When a sheet of PdNb2S6 is calculated with DFT (LDA), the electron work function is 5.9 eV.